| Crystal | Case | Method | Remark | Result |
|---|---|---|---|---|
| CH₃OH(ads) → CH₃(ads) + OH(ads) on EtCp-precovered Mo(110) (2.3 (EtCp) per nm²) | cell cross-section 1.75 nm^2 | harmonic transition-state theory on optB88-vdW//rev-vdW-DF2 | the same calculation in rev-vdW-DF2 missed its lab check on clean surfaces' barriers | log10(k_f/s⁻¹) at 200 °C 2.3; log10(k_f/s⁻¹) at 300 °C 4.1; log10(k_f/s⁻¹) at 400 °C 5.3; 300 °C reverse rate constant per site at unit coverages, log10(k/s⁻¹) -11.3; common logarithm of the reaction probability per surface collision from the gas phase at 300 °C, layer blocking not included -7.1 |
| the reaction BH2OC(CH3)(CHC(CH3)(O))* → BHOC(CH3)(CHC(CH3)(O))* + H* on Ru(10-11) | - | harmonic transition-state theory on rev-vdW-DF2 | this method missed its lab check on barriers; a lower, chelated state may have been missed; further bonds break past the saddle | log10(k_f/s⁻¹) at 200 °C 13.0; log10(k_f/s⁻¹) at 300 °C 13.1; log10(k_f/s⁻¹) at 400 °C 13.1 |
| BH₂OC(CH₃)(CHC(CH₃)(O))* → acac* + BH₂* on Rh(111) | acac: acetylacetonate | harmonic transition-state theory on optB88-vdW//rev-vdW-DF2 | the same calculation in rev-vdW-DF2 missed its lab check on barriers; a lower, chelated state may have been missed | log10(k_f/s⁻¹) at 200 °C 7.4; log10(k_f/s⁻¹) at 300 °C 8.3; log10(k_f/s⁻¹) at 400 °C 9.0 |
| dissociation of adsorbed N₂H₄ into adsorbed NH₂NH and H on Ir(211) with 1.6 preadsorbed Cp ligands per nm² | cell cross-section 1.82 nm^2 | harmonic transition-state theory on r²SCAN+rVV10//rev-vdW-DF2 | the same calculation in rev-vdW-DF2 missed its lab check on clean surfaces' barriers | log10(k_f/s⁻¹) at 200 °C 8.1; log10(k_f/s⁻¹) at 300 °C 8.9; log10(k_f/s⁻¹) at 400 °C 9.5; 300 °C reverse rate constant per site at unit coverages, log10(k/s⁻¹) 0.5 |